Simulation summary

According to r2SCAN ΔSCF, a Hf atom (bonded to 6 O at 2.05 to 2.37 Å and 1 N at 2.09 Å; bonded to the added N; 2.8 Å into the orthorhombic Hf0.5Zr0.5O2 from the electrode's outer plane that the polarization points towards) at interstitial N (1.5 Å outside the electrode's outer plane that the polarization points towards) in a stack of orthorhombic Hf0.5Zr0.5O2 between TiN(111) electrodes with 5.6 more O per nm² (remark: atoms' shifts narrowly missed their lab check; one small model of the interface; the oxide has a head-to-head domain wall; includes a wider rearrangement of the stack; a final state screened by an electron from the metal, up to 1 eV under the poorly screened one; the oxide's binding energies are probably too high) has a difference of the Hf 4f binding energy from that of gaseous HfF4 (the solid's counted from the Fermi level, and the gas's from the vacuum level) of -8.59 eV.
According to ωB97M-V/SMD//B3LYP-D4, the aqueous cleavage of the Ge-O bond of GeF3-OSi(OH)3 (a cluster model of a silicate of Ge) by acid hydrolysis with H3O⁺ (1 M etchant, 3 more waters treated explicitly, associative channel) (remark: this method missed its lab check; in ωB97M-V/SMD it lies below a neighboring minimum, so is no barrier from that side) has a Gibbs energy of the third transition state relative to the separated reactants (H transfer, 25 °C) of -9.4 kJ/mol.
At the harmonic transition-state theory on r2SCAN+rVV10//rev-vdW-DF2 level, the reaction Al(C2H5)2(EtCp)* → Al(C2H5)2* + (EtCp)* on Al-terminated NiAl(100) (remark: the same calculation in rev-vdW-DF2 missed its lab check on barriers; an adsorbate's ring lies on the surface, and has nearly left its metal) shows a log10 of the forward rate constant in s⁻¹ (200 °C) of 6.9, a log10 of the forward rate constant in s⁻¹ (300 °C) of 8.1 and a log10 of the forward rate constant in s⁻¹ (400 °C) of 8.9.
At the r2SCAN+rVV10 level, the reaction HI(g) → I(surface) + 1/2 H2(g) on I-covered Ru(10-10) at a coverage of 4.4 I atoms/nm², starting from the clean surface (surface area of 0.92 nm² per cell) (remark: this method missed its lab check; r2SCAN+rVV10's magnetism here may be an artefact) shows a mean reaction energy (from zero up to this coverage) of -2.62 eV.
At the HSE06 on r2SCAN geometries level, an O atom (bonded to 1 In, 2 Ga and 1 Zn; to 2 Ga and 1 Zn without the defect; 3.25 Å from the defect) at interstitial H (charge +1; as a hydroxyl; nearest metals Ga at 2.4 Å, Zn at 2.5 Å, Ga at 3.1 Å, Ga at 3.2 Å and Ga at 3.3 Å) in non-crystalline In–Ga–Zn oxide with [In]:[Ga]:[Zn] = 1:4:1 (remark: such values missed their lab check; a learned potential made the glass; includes a lasting rearrangement of the glass; the sign means little, as η is near 1) shows a quadrupole coupling C_Q of ¹⁷O of -4.39 MHz.
At the HSE06 on r2SCAN geometries level, an O atom (bonded to 4 Zn; 2.66 Å from the defect) at interstitial H (charge +1; as a hydroxyl; nearest metals Ga at 2.5 Å, Zn at 2.6 Å, Zn at 2.7 Å, Ga at 2.8 Å and Zn at 3.0 Å) in non-crystalline Ga-Zn oxide of metal composition Ga:Zn = 1:2 (remark: such values missed their lab check; a learned potential made the glass; includes a lasting rearrangement of the glass) shows a quadrupole coupling C_Q of ¹⁷O of -1.93 MHz.
At the r2SCAN ΔSCF on r2SCAN+rVV10 geometries level, an N atom (bonded to H and 2 C, and to Hf of the surface; donating an H bond to F) of intact adsorbed HNMe2 on F/a-HfO2 at 6.7 F atoms nm⁻² (adsorbed at an areal density of 0.84/nm²) (remark: its lab check passed, but had no case like this; one small patch, and a learned potential made the glass; the surface is metastable, as it has a lower form; a bond of the surface opens) shows a core-level N 1s binding energy (from the vacuum level of the adsorbate-free surface, calibrated to one measured line) of 405.78 eV.
According to harmonic transition-state theory on r2SCAN+rVV10//rev-vdW-DF2, the reaction MoH2(Cp)* → MoH(Cp)* + H* on Si-terminated Mo5Si3(110) (remark: the same calculation in rev-vdW-DF2 missed its lab check on barriers) has a log10 of the forward rate constant in s⁻¹ (200 °C) of 13.0, a log10 of the forward rate constant in s⁻¹ (300 °C) of 13.1, a log10 of the forward rate constant in s⁻¹ (400 °C) of 13.1 and a log10 of the backward rate constant in s⁻¹ (300 °C, per site at unit coverages) of 10.0.
At the rev-vdW-DF2//r2SCAN+rVV10 level, the etch step Br2(g) → Br (on 1 O) + Br (on 1 Ti) (Br2 breaking its Br-Br bond) on adsorbate-free, TiO2-terminated (001) slab of tetragonal SrTiO3 (surface area of 1.21 nm² per cell) (remark: not checked against measurements; a lower path may exist) shows an activation barrier (from the adsorbed state) of 0.28 eV, a transition-state energy (relative to the separated reactants) of -0.43 eV and a reverse barrier of 0.18 eV.
At the HSE06 level, a W interstitial in MgAl2O4 spinel (remark: a lower state may be missing; spin-orbit coupling matters here, and is left out; less sure for a partly filled d or f shell; a charge may not be stable; the host's gap may be too narrow; this method missed its lab check) shows a transition level above valence band (+2/+1) of 5.48 eV, a transition level below conduction band (+2/+1) of 1.71 eV, a transition level above valence band (+1/0) of 5.60 eV, a transition level below conduction band (+1/0) of 1.58 eV, a transition level above valence band (-2/-3) of 7.17 eV and a transition level below conduction band (-2/-3) of 0.01 eV.
At the RPBE//rev-vdW-DF2 level, CH3/Si-terminated NbSi2(10-12) with an Cl precoverage of 9.1 nm⁻² (in-plane cell area 1.53 nm²) (remark: the same calculation in rev-vdW-DF2 missed its lab check on clean surfaces; the surface itself rearranges; the layer rearranges into a higher form than its reference, and a lower one may exist; the layer has a lower arrangement that the search missed; the search may have missed a lower arrangement of the layer; may include a further rebuilding of the surface) shows an adsorption energy (negative if bound) of -1.30 eV and a change in adsorption energy from the clean surface (positive if weaker) of 0.73 eV.
At the optB88-vdW//rev-vdW-DF2 level, adsorbed SiH3SiH2 on the mixed Ru/Si-terminated (110) surface of CsCl-type RuSi with a precoverage of 12.3 O atoms per nm² (in-plane cell area 0.97 nm²) (remark: the same calculation in rev-vdW-DF2 missed its lab check on clean surfaces; the surface itself rearranges; the layer rearranges into a lower form than its reference; the search may have missed a lower arrangement of the layer; may include a further rebuilding of the surface) shows a formation energy (against SiH4(g) and H2(g)) of -0.16 eV.